Relaxed structures from a DFT study of the O vacancy at the threading mixed (a+c) dislocation in ZnO (P63mc)

They can include metastable forms and reference structures, such as a clean host or a free molecule. Learned potentials proposed many of the starting structures, and made any amorphous part.

The defect in the dipole's cell (O335Zn336, charge +1), relaxed in r2SCAN:
671
Lattice="19.4025 -19.5811 2.2742 19.1206 19.5811 -3.3933 0 0 10.4225" pbc="T T T"
O 25.101 9.309 -2.073
O 17.098 12.111 -2.026
O 23.558 12.121 -1.979
O 15.585 15.009 -1.98
O 21.911 9.297 -1.949
O 20.346 12.105 -1.933
O 18.882 14.922 -1.836
O 22.127 14.926 -1.824
Zn 28.381 7.545 -1.657
Zn 13.82 10.276 -1.677
Zn 26.737 10.265 -1.57
O 17.637 17.738 -1.625
O 20.857 17.717 -1.619
Zn 29.913 5.001 -1.472
Zn 15.461 13.073 -1.486
Zn 25.18 7.487 -1.371
Zn 17.027 10.209 -1.439
Zn 23.525 10.259 -1.369
Zn 25.182 13.062 -1.392
Zn 26.907 4.742 -1.27
Zn 18.705 7.416 -1.315
Zn 21.969 7.455 -1.264
Zn 20.286 10.227 -1.329
Zn 18.714 13.018 -1.312
Zn 21.961 13.039 -1.284
Zn 17.247 15.828 -1.2
Zn 20.529 4.666 -1.099
Zn 23.76 4.681 -1.113
Zn 20.512 15.823 -1.138
Zn 35.717 0.898 -0.993
Zn 32.513 1.262 -1
Zn 28.89 2.09 -0.965
Zn 25.737 1.911 -0.862
Zn 19.27 18.62 -0.905
Zn 30.63 -0.534 -0.754
Zn 19.353 1.906 -0.826
Zn 22.549 1.902 -0.821
O 32.737 4.653 -0.736
Zn 21.324 -0.89 -0.491
Zn 24.517 -0.896 -0.512
Zn 27.679 -0.843 -0.521
O 11.645 1.889 -0.547
Zn 34.537 3.716 -0.444
O 7.206 4.702 -0.304
Zn 26.575 -3.68 -0.176
Zn 13.005 0.565 -0.235
O 31.697 -4.409 -0.142
O 10.545 4.621 -0.141
O 9.024 7.469 -0.101
Zn 29.867 -3.581 0.014
Zn 3.63 0.918 0.013
Zn 6.834 0.935 -0.003
Zn 10.019 0.882 -0.014
O 10.696 10.307 0.04
Zn 28.38 -6.452 0.139
Zn 17.033 -3.733 0.147
Zn 5.57 3.732 0.228
O 12.308 7.378 0.152
Zn 8.825 3.714 0.291
O 13.958 4.399 0.338
O 28.351 7.483 0.31
O 13.872 10.298 0.319
O 30.054 4.693 0.378
Zn 7.357 6.535 0.418
O 26.692 10.274 0.399
Zn 31.618 -6.349 0.452
Zn 12.123 3.573 0.5
O 15.479 7.356 0.472
O 17.062 10.228 0.55
O 15.504 13.113 0.505
Zn 10.594 6.463 0.587
O 25.164 7.474 0.598
O 23.503 10.275 0.606
O 25.131 13.105 0.582
Zn 15.583 -6.544 0.696
O 12.359 -4.697 0.653
O 33.831 -1.714 0.695
Zn 31.681 3.627 0.673
O 26.921 4.696 0.696
O 18.733 7.402 0.672
O 21.974 7.442 0.713
O 20.292 10.239 0.651
O 18.722 13.054 0.671
O 21.937 13.077 0.694
O 10.749 -7.466 0.829
O 17.256 4.546 0.768
Zn 12.235 9.268 0.778
O 17.26 15.888 0.79
O 20.489 15.88 0.845
Zn 33.321 -3.672 0.872
O 32.401 1.655 0.932
O 20.549 4.622 0.886
O 23.775 4.646 0.863
Zn 13.83 6.32 0.922
Zn 30.019 6.627 0.854
Zn 28.358 9.37 0.881
Zn 13.804 12.184 0.944
Zn 14.023 -9.308 0.976
O 35.668 1.034 1
O 28.921 1.968 1.002
Zn 14.056 -3.865 1.059
O 25.773 1.861 1.115
Zn 15.406 9.257 1.057
O 19.227 18.684 1.073
O 7.595 -7.47 1.209
Zn 12.43 -6.555 1.24
O 9.292 -4.681 1.218
O 30.635 -0.593 1.206
O 16.164 1.711 1.171
O 19.375 1.831 1.159
O 22.58 1.85 1.161
Zn 17.084 6.468 1.245
Zn 26.808 6.596 1.174
Zn 18.662 9.294 1.245
Zn 25.137 9.351 1.17
Zn 17.07 12.098 1.192
Zn 15.569 14.941 1.224
Zn 15.584 3.621 1.344
Zn 21.917 9.325 1.286
Zn 20.336 12.101 1.297
Zn 23.567 12.129 1.259
Zn 35.513 -0.904 1.411
Zn 28.525 3.845 1.359
Zn 20.358 6.525 1.38
Zn 23.599 6.543 1.357
Zn 18.872 14.884 1.386
Zn 22.116 14.904 1.409
Zn 10.827 -9.298 1.457
O 6.193 -4.638 1.473
O 11.315 -1.939 1.511
O 14.904 -1.406 1.535
O 21.347 -0.962 1.493
O 24.557 -0.955 1.469
O 27.72 -0.928 1.454
Zn 25.386 3.752 1.533
O 34.474 3.922 1.497
O 18.118 -1.024 1.551
Zn 32.481 -0.73 1.605
Zn 18.906 3.728 1.551
Zn 22.171 3.741 1.593
Zn 17.643 17.656 1.607
Zn 20.845 17.674 1.61
Zn 9.247 -6.558 1.725
O 4.949 -1.835 1.741
O 8.152 -1.82 1.65
O 12.965 0.591 1.722
Zn 10.943 -3.827 1.768
O 23.36 -3.752 1.776
O 26.626 -3.75 1.816
Zn 27.393 0.982 1.819
Zn 30.572 1.349 1.829
Zn 34.159 2.001 1.819
O 23.33 -14.888 1.944
O 20.138 -3.76 1.857
Zn 17.819 0.904 1.918
Zn 20.986 0.944 1.897
Zn 24.185 0.945 1.875
O 20.095 -14.897 2.028
O 21.905 -6.549 2.027
O 25.149 -6.542 1.995
O 29.954 -3.658 2.021
O 3.645 0.961 1.995
O 6.861 0.985 1.977
O 10.039 0.958 1.959
O 21.882 -12.121 2.104
O 25.136 -12.104 2.068
O 23.564 -9.331 2.089
O 26.83 -9.31 2.127
O 28.422 -6.489 2.127
O 16.969 -3.884 2.108
Zn 7.814 -3.707 2.09
Zn 14.848 0.625 2.088
O 16.907 -14.842 2.247
O 20.333 -9.348 2.208
O 18.692 -6.596 2.23
Zn 4.621 -3.722 2.225
Zn 22.959 -1.857 2.207
Zn 26.152 -1.858 2.209
Zn 29.356 -1.769 2.168
O 5.594 3.778 2.212
Zn 19.82 -18.69 2.331
O 18.664 -12.103 2.288
Zn 19.762 -1.859 2.266
Zn 13.027 -1.433 2.332
Zn 9.809 -0.965 2.339
O 8.868 3.781 2.281
Zn 16.577 -1.973 2.365
Zn 6.572 -0.918 2.419
O 7.379 6.574 2.401
Zn 21.742 -15.881 2.532
O 17.101 -9.346 2.501
O 31.679 -6.339 2.455
Zn 21.769 -4.648 2.52
Zn 24.985 -4.64 2.487
Zn 3.353 -0.938 2.465
O 12.207 3.675 2.504
Zn 28.274 -4.574 2.604
O 31.495 3.655 2.621
O 10.636 6.5 2.575
Zn 18.545 -15.905 2.662
Zn 23.525 -13.062 2.665
O 15.437 -12.119 2.664
Zn 25.197 -10.243 2.72
Zn 23.537 -7.449 2.666
Zn 26.776 -7.42 2.701
O 15.492 -6.549 2.66
Zn 18.633 -4.694 2.706
Zn 11.723 1.744 2.672
Zn 2.046 1.85 2.72
Zn 5.262 1.881 2.689
Zn 8.477 1.875 2.701
Zn 33.089 4.75 2.678
Zn 20.31 -13.08 2.769
Zn 21.978 -10.271 2.766
Zn 28.438 -10.238 2.82
Zn 20.352 -7.474 2.793
O 29.906 6.521 2.799
O 12.278 9.273 2.774
O 28.279 9.308 2.848
O 13.919 -9.308 2.939
Zn 30.029 -7.375 2.9
O 13.855 -3.666 2.923
O 33.391 -3.563 2.876
Zn 7.226 4.671 2.92
O 13.886 6.319 2.926
O 13.859 12.181 2.947
Zn 17.136 -13.047 3.043
Zn 18.778 -10.261 2.97
Zn 31.584 -4.434 3.038
Zn 17.165 -7.474 3.097
Zn 10.528 4.577 3.07
O 26.736 6.524 3.143
Zn 9.002 7.46 3.118
O 15.449 9.24 3.054
O 25.097 9.311 3.14
O 12.304 -12.066 3.197
O 12.334 -6.504 3.208
Zn 15.507 -4.659 3.204
O 17.122 6.429 3.235
O 18.685 9.274 3.229
O 17.106 12.099 3.184
O 23.558 12.122 3.232
O 15.611 14.974 3.228
Zn 15.584 -10.265 3.337
O 28.445 3.757 3.323
O 23.565 6.486 3.333
O 21.91 9.298 3.262
Zn 10.652 10.304 3.255
O 20.349 12.104 3.278
O 10.744 -9.286 3.422
O 35.463 -0.855 3.38
O 15.651 3.545 3.351
O 20.36 6.48 3.361
Zn 12.243 7.363 3.36
O 18.888 14.918 3.374
O 22.129 14.926 3.388
Zn 13.946 -13.091 3.493
O 32.476 -0.529 3.538
O 18.92 3.663 3.541
O 25.335 3.672 3.51
Zn 13.843 4.398 3.519
Zn 30.142 4.714 3.501
Zn 13.82 10.269 3.534
Zn 14.009 -7.456 3.576
O 22.148 3.671 3.576
Zn 28.381 7.502 3.563
Zn 26.742 10.254 3.641
O 17.635 17.73 3.593
O 20.858 17.716 3.593
O 9.166 -6.504 3.692
O 10.802 -3.702 3.731
Zn 15.418 7.345 3.684
Zn 15.468 13.048 3.731
Zn 12.424 -10.209 3.825
O 27.333 0.895 3.802
O 30.507 1.23 3.777
O 34.18 2.107 3.798
Zn 25.173 7.49 3.842
Zn 17.029 10.201 3.774
Zn 23.523 10.261 3.843
Zn 25.185 13.059 3.819
Zn 12.511 -4.665 3.898
Zn 33.838 -1.865 3.862
O 17.783 0.835 3.894
O 20.95 0.869 3.876
O 24.135 0.866 3.855
Zn 18.703 7.414 3.897
Zn 21.964 7.457 3.948
Zn 20.286 10.227 3.882
Zn 18.716 13.014 3.898
Zn 21.962 13.039 3.928
O 14.771 0.573 4.046
Zn 17.216 4.6 3.977
Zn 26.903 4.761 3.965
Zn 17.254 15.819 4.015
Zn 10.846 -7.439 4.076
O 7.728 -3.634 4.062
Zn 20.525 4.666 4.113
Zn 23.751 4.686 4.1
Zn 20.515 15.822 4.074
O 4.569 -3.663 4.203
O 19.719 -1.929 4.244
O 22.921 -1.923 4.187
O 26.129 -1.926 4.19
O 29.312 -1.906 4.17
Zn 35.706 0.904 4.218
Zn 32.433 1.398 4.172
O 19.811 -18.631 4.315
O 16.586 -2.094 4.341
O 12.951 -1.314 4.294
O 9.724 -0.878 4.324
Zn 25.725 1.913 4.34
Zn 28.834 2.073 4.259
Zn 19.267 18.615 4.307
O 3.3 -0.876 4.444
O 6.502 -0.846 4.399
Zn 30.708 -0.638 4.425
Zn 16.146 1.851 4.379
Zn 19.352 1.905 4.385
Zn 22.545 1.903 4.39
O 21.752 -15.837 4.511
Zn 7.64 -7.461 4.455
Zn 9.326 -4.712 4.467
O 21.712 -4.69 4.494
O 24.96 -4.676 4.471
O 18.537 -15.835 4.634
O 23.527 -13.027 4.642
O 23.513 -7.457 4.643
O 28.282 -4.62 4.603
O 33.041 4.886 4.631
O 20.292 -13.041 4.742
O 21.953 -10.253 4.739
O 25.2 -10.225 4.7
O 26.787 -7.426 4.688
Zn 6.193 -4.659 4.713
O 18.54 -4.746 4.672
Zn 21.326 -0.89 4.719
Zn 24.522 -0.895 4.698
Zn 27.695 -0.855 4.682
O 1.998 1.904 4.699
O 5.219 1.935 4.669
O 8.442 1.941 4.681
O 11.648 1.888 4.664
O 28.467 -10.221 4.808
O 20.292 -7.483 4.761
Zn 11.24 -2.068 4.755
Zn 14.882 -1.305 4.772
Zn 18.106 -0.908 4.771
Zn 34.659 3.78 4.765
O 18.729 -10.243 4.937
O 30.082 -7.375 4.901
Zn 8.119 -1.872 4.882
O 7.212 4.702 4.907
O 17.098 -12.988 5.002
Zn 23.335 -3.691 5.003
Zn 26.574 -3.688 5.034
Zn 4.927 -1.872 4.971
Zn 13.008 0.565 4.98
Zn 18.239 -17.735 5.083
O 17.078 -7.493 5.063
O 31.69 -4.431 5.066
Zn 20.142 -3.674 5.088
O 10.548 4.621 5.07
O 9.028 7.47 5.111
Zn 23.38 -14.92 5.175
Zn 25.131 -6.497 5.226
O 15.352 -4.762 5.161
Zn 29.859 -3.607 5.23
Zn 3.634 0.913 5.225
Zn 6.837 0.933 5.209
Zn 10.021 0.881 5.197
Zn 20.184 -14.932 5.262
Zn 21.933 -12.123 5.342
Zn 25.149 -12.107 5.298
O 15.517 -10.238 5.299
Zn 23.578 -9.305 5.324
Zn 21.916 -6.493 5.262
O 10.698 10.308 5.252
Zn 20.385 -9.314 5.45
Zn 26.813 -9.294 5.353
Zn 28.376 -6.464 5.35
Zn 17.034 -3.736 5.356
Zn 5.58 3.729 5.439
O 12.31 7.379 5.364
Zn 17.058 -14.879 5.477
O 13.899 -12.995 5.456
Zn 18.768 -12.102 5.538
O 13.899 -7.499 5.54
Zn 18.741 -6.525 5.471
Zn 8.829 3.712 5.503
Zn 31.804 3.744 5.543
O 13.959 4.401 5.55
O 28.354 7.486 5.53
O 13.873 10.299 5.53
O 30.156 4.667 5.561
Zn 7.362 6.534 5.63
O 26.693 10.274 5.611
Zn 17.199 -9.321 5.739
Zn 31.615 -6.367 5.664
Zn 12.125 3.572 5.713
O 15.48 7.357 5.684
O 15.501 13.118 5.722
O 12.328 -10.252 5.789
Zn 10.596 6.463 5.799
O 25.17 7.471 5.813
O 17.062 10.231 5.763
O 23.504 10.275 5.818
O 25.13 13.106 5.793
Zn 15.595 -12.091 5.883
Zn 15.588 -6.565 5.908
O 12.343 -4.721 5.86
O 33.836 -1.774 5.855
O 26.95 4.699 5.932
Zn 30.041 6.599 5.934
O 18.734 7.404 5.884
O 21.976 7.442 5.926
O 20.292 10.24 5.863
O 18.721 13.055 5.882
O 21.937 13.078 5.906
O 10.745 -7.487 6.041
Zn 33.34 -3.735 6.041
O 17.258 4.549 5.979
Zn 12.236 9.268 5.99
O 17.255 15.886 6.004
O 20.551 4.624 6.098
O 23.781 4.648 6.076
Zn 13.831 6.321 6.134
Zn 28.365 9.372 6.084
O 20.486 15.882 6.058
Zn 14.019 -9.327 6.182
O 35.647 1.008 6.212
O 28.901 1.96 6.226
O 32.285 1.992 6.159
Zn 13.803 12.182 6.159
Zn 14.048 -3.917 6.256
O 25.765 1.86 6.321
Zn 15.406 9.258 6.27
O 19.223 18.689 6.285
O 7.596 -7.478 6.422
O 9.292 -4.688 6.43
O 30.691 -0.654 6.403
O 16.164 1.718 6.38
O 19.375 1.835 6.37
O 22.578 1.853 6.372
Zn 26.818 6.601 6.392
Zn 25.139 9.35 6.379
Zn 17.068 12.101 6.405
Zn 15.556 14.949 6.437
Zn 12.466 -12.066 6.457
Zn 12.424 -6.577 6.452
Zn 28.595 3.862 6.52
Zn 17.085 6.471 6.457
Zn 18.662 9.296 6.457
Zn 21.917 9.326 6.497
Zn 20.335 12.102 6.509
Zn 23.567 12.129 6.47
Zn 35.487 -0.933 6.612
Zn 15.585 3.626 6.555
Zn 20.359 6.527 6.592
Zn 23.602 6.544 6.568
Zn 18.869 14.884 6.598
Zn 22.114 14.906 6.62
Zn 10.825 -9.326 6.661
O 6.195 -4.641 6.684
O 11.319 -1.946 6.723
O 21.352 -0.956 6.703
O 24.56 -0.951 6.68
O 27.728 -0.919 6.662
Zn 25.399 3.752 6.73
O 34.532 3.885 6.747
O 14.918 -1.376 6.752
O 18.127 -1.016 6.76
Zn 18.907 3.731 6.762
Zn 22.175 3.744 6.805
Zn 17.642 17.657 6.812
Zn 20.842 17.677 6.821
Zn 9.249 -6.567 6.934
O 8.154 -1.823 6.862
Zn 32.448 -1.08 6.918
O 12.962 0.59 6.935
Zn 30.565 1.256 6.929
Zn 10.942 -3.834 6.982
O 23.365 -3.748 6.987
O 26.631 -3.747 7.028
O 4.951 -1.836 6.952
Zn 27.377 0.988 7.036
Zn 34.132 1.97 6.977
O 18.19 -17.673 7.062
O 20.147 -3.75 7.067
Zn 17.817 0.91 7.127
Zn 20.984 0.948 7.108
Zn 24.18 0.948 7.086
O 20.138 -14.891 7.234
O 23.347 -14.887 7.153
O 21.913 -6.542 7.238
O 25.154 -6.538 7.207
O 29.958 -3.658 7.236
O 3.644 0.959 7.207
O 6.861 0.984 7.188
O 10.038 0.956 7.17
O 21.899 -12.116 7.315
O 25.143 -12.102 7.279
O 23.572 -9.328 7.301
O 26.834 -9.309 7.339
O 28.425 -6.489 7.339
O 16.975 -3.87 7.318
Zn 7.816 -3.711 7.301
Zn 14.846 0.635 7.301
O 17.014 -14.812 7.445
O 20.35 -9.335 7.419
O 18.707 -6.576 7.438
Zn 4.624 -3.723 7.437
Zn 22.961 -1.854 7.416
Zn 26.155 -1.855 7.413
Zn 29.34 -1.78 7.381
O 5.597 3.777 7.424
Zn 19.822 -18.698 7.542
O 18.703 -12.081 7.504
Zn 19.767 -1.852 7.477
Zn 13.041 -1.448 7.539
Zn 9.815 -0.968 7.548
O 8.87 3.78 7.493
Zn 16.584 -1.961 7.573
Zn 6.575 -0.919 7.63
O 7.38 6.575 7.613
Zn 21.767 -15.887 7.742
O 17.136 -9.3 7.706
O 31.68 -6.338 7.668
Zn 21.773 -4.643 7.731
Zn 24.988 -4.637 7.699
Zn 3.354 -0.94 7.677
O 12.208 3.676 7.716
Zn 28.275 -4.577 7.819
O 10.637 6.502 7.787
Zn 18.602 -15.909 7.863
Zn 23.535 -13.063 7.877
O 15.522 -12.02 7.85
Zn 25.201 -10.242 7.932
Zn 23.541 -7.446 7.878
Zn 26.778 -7.42 7.914
O 15.499 -6.524 7.873
Zn 18.639 -4.677 7.916
Zn 11.722 1.743 7.883
Zn 2.043 1.845 7.929
Zn 5.261 1.88 7.9
Zn 8.478 1.874 7.912
Zn 33.302 4.813 7.86
O 29.912 6.558 7.914
Zn 20.33 -13.079 7.982
Zn 21.986 -10.268 7.977
Zn 28.44 -10.238 8.032
Zn 20.358 -7.463 8.004
O 12.279 9.277 7.986
O 13.932 -9.276 8.148
Zn 30.031 -7.375 8.114
O 13.849 -3.652 8.11
O 33.384 -3.544 8.061
Zn 7.228 4.671 8.133
O 13.887 6.321 8.138
O 28.283 9.335 8.054
Zn 17.167 -13.019 8.241
Zn 18.793 -10.241 8.18
O 13.858 12.189 8.159
Zn 17.179 -7.437 8.311
Zn 31.591 -4.435 8.255
Zn 10.529 4.578 8.281
Zn 9.003 7.463 8.33
O 15.449 9.243 8.266
O 12.348 -12.009 8.415
O 12.333 -6.488 8.42
Zn 15.51 -4.632 8.415
O 17.123 6.431 8.447
O 26.758 6.524 8.363
O 18.683 9.278 8.441
Zn 15.619 -10.19 8.546
O 28.517 3.779 8.493
O 23.573 6.483 8.544
Zn 10.654 10.311 8.466
O 10.738 -9.267 8.627
O 35.446 -0.865 8.588
O 15.653 3.547 8.563
O 20.362 6.481 8.573
Zn 12.244 7.366 8.572
Zn 14.048 -12.899 8.745
O 25.346 3.665 8.711
Zn 13.844 4.399 8.73
Zn 14.015 -7.427 8.785
O 32.415 -0.638 8.782
O 18.922 3.664 8.753
O 22.154 3.672 8.788
O 9.16 -6.498 8.902
O 10.802 -3.7 8.945
O 30.601 1.356 8.889
O 34.18 2.061 8.947
Zn 15.419 7.348 8.895
Zn 12.427 -10.157 9.035
O 27.369 0.924 9.022
Zn 12.519 -4.65 9.114
Zn 33.862 -1.887 9.145
O 17.783 0.836 9.105
O 20.953 0.87 9.088
O 24.146 0.869 9.069
Zn 17.218 4.602 9.188
Zn 10.844 -7.423 9.286
O 7.725 -3.632 9.273
O 14.77 0.58 9.262
O 4.567 -3.661 9.414
O 22.919 -1.923 9.397
O 26.126 -1.918 9.394
O 29.305 -1.87 9.373
O 19.806 -18.637 9.526
O 19.718 -1.929 9.456
O 12.952 -1.314 9.502
O 9.722 -0.876 9.534
O 16.586 -2.092 9.551
O 6.5 -0.844 9.611
Zn 16.148 1.854 9.591
O 21.76 -15.841 9.723
Zn 7.639 -7.461 9.665
Zn 9.324 -4.708 9.677
O 21.711 -4.69 9.706
O 24.962 -4.672 9.682
O 3.297 -0.873 9.656
O 18.557 -15.853 9.842
O 28.29 -4.604 9.816
O 23.527 -13.027 9.855
O 25.2 -10.223 9.912
O 23.513 -7.455 9.855
O 26.791 -7.42 9.9
Zn 6.191 -4.658 9.923
O 18.537 -4.747 9.884
O 1.996 1.908 9.908
O 5.216 1.938 9.88
O 8.44 1.942 9.892
O 20.29 -13.047 9.958
O 21.951 -10.253 9.952
O 28.469 -10.217 10.021
O 20.288 -7.483 9.973
Zn 11.239 -2.063 9.964
Zn 14.884 -1.299 9.976
Zn 18.106 -0.907 9.984
O 30.085 -7.367 10.114
Zn 8.117 -1.87 10.092
O 17.086 -12.998 10.215
O 18.721 -10.244 10.15
Zn 23.334 -3.691 10.214
Zn 4.925 -1.87 10.182
Zn 18.226 -17.75 10.289
O 17.07 -7.487 10.279
Zn 20.14 -3.675 10.301
Zn 23.385 -14.921 10.389
Zn 25.132 -6.494 10.437
O 15.34 -4.742 10.371
Zn 20.198 -14.939 10.479
Zn 25.149 -12.105 10.51
O 15.513 -10.237 10.515
Zn 23.577 -9.304 10.535
Zn 21.914 -6.494 10.474
Zn 21.933 -12.123 10.554
Zn 26.814 -9.29 10.565
Zn 17.123 -14.883 10.71
O 13.894 -12.977 10.711
Zn 18.765 -12.103 10.744
Zn 20.382 -9.315 10.662
O 13.899 -7.486 10.749
Zn 18.74 -6.525 10.687
O 12.327 -10.221 10.999
Zn 17.199 -9.313 10.958
Zn 15.623 -12.066 11.128
Zn 12.451 -12.023 11.663
O 18.187 -17.672 12.267
